Simulation summary

| formula | symmetry | method | remark | formation energy from the elements [eV/atom] |
|---|---|---|---|---|
| NbW<sub>4</sub>Ta<sub>2</sub> | R-3m, rhombohedral | SOGGA | - | -0.07 |
| AlAg<sub>2</sub>Ca<sub>2</sub> | Immm, orthorhombic | BEEF-vdW | - | -0.30 |
| Al<sub>2</sub>InZr | I-4m2, tetragonal | HSE06 | - | -0.43 |
| Rh<sub>2</sub>MnTa | P4/mmm, tetragonal | BEEF-vdW | doubtful | -0.43 |
| NbWS4 | C2/m | BEEF-vdW | - | -0.80 |
| Ti<sub>2</sub>ZrMg<sub>3</sub>N<sub>6</sub> | C2/m, monoclinic | BLYP | - | -1.37 |
| Sn<sub>2</sub>NiCaGe | I4mm, tetragonal | MACE-MPA-0 (machine-learned potential) | - | -0.39 |
| TaNbPt2S6Se2 | Cm | SCAN+rVV10 | - | -0.73 |
| PbPdYLi | F-43m, cubic | MS2 | - | -0.72 |
| AlPtHfLi | F-43m, cubic | PBEsol | - | -0.89 |
| HPbOI | C2/m, monoclinic | optPBE-vdW | - | -1.13 |
| cesium hexafluoroiodate(V) (CsIF<sub>6</sub>) | R-3m, rhombohedral | mBEEF | - | -2.11 |